formula & symmetry & functional & result \\
\hline
Ba$_{2}$Sn$_{4}$Bi$_{5}$ & C2/m & r2SCAN+rVV10 & DOS at E$_{F}$ 0.48 per eV per atom \\
CsGeTaSe$_{5}$ & P-1 & r2SCAN+rVV10 & Se 4p electron count per atom (filled states) 4.5; centre of gravity of the occupied Se 4p states with respect to the top of the valence band -2.15 eV \\
CuUF$_{6}$ & P-1 & r2SCAN+U & 300 K effective density of valence-band states N$_{V}$ 4.3e+20 cm⁻³; separation of the two highest valence bands in the VBM spin channel 0.48 eV; separation of the valence-band edges of the two spin channels 1.67 eV \\
Ca$_{2}$NiSi & R3m & r2SCAN+rVV10 & wavelength of the reflectance dip 520 nm; reflectance at the dip 44 % \\